DFT results

## Ti$_3$S$_4$SeTe (P3m1, #156), pressurized to 4 GPa
r²SCAN+D3(BJ) results
volume change: -7.816 %

## NaF$_5$ (I4$_1$/amd, #141), pressurized to 5 GPa
DFT (r2SCAN) results
volume change: -10.76 %